| formula | symmetry | case | theory | remark | result |
|---|---|---|---|---|---|
| tetragonal Li₂CaOTe | P4/mmm | - | MS-PBEl | - | formation energy -1.71 eV atom⁻¹ |
| In2C3N6 | R-3c | - | PBEsol | - | volume per atom 14.1 A^3/atom |
| fluorite-type NiSi₂ | - | +6.75% shear deformation between [110] and [001] | MACE-MPA-0 (machine-learned potential) | - | energy difference ΔE with respect to the unstrained lattice 10.80 meV/atom; shear stress σs 3.801 GPa |
| rhombohedral TaW₂B₆ | R3̄m | - | RPA@r2SCAN | - | formation energy -0.27 eV atom⁻¹ |
| rhombohedral ScCd₃AlO₆ | R3m | at 12 GPa | GW (G0W0 from PBEsol) | - | theoretical band gap 1.86 eV |
| Pb2CdSSe2 | P-3m1 | - | PET-OMat-S (machine-learned potential) | - | lowest Γ-point phonon frequency excluding acoustic modes (imaginary reported as negative) 43.28 cm^-1 |
| RbYSSe | R3m | - | r2SCAN | - | mh* (harmonic average over directions) 0.559 m_0 |
| tetragonal SrLaYAg | P4mm | cell parameters taken from CaLaYAg | HSE06 | doubtful | mean Fermi speed 3.228 10⁵ m/s |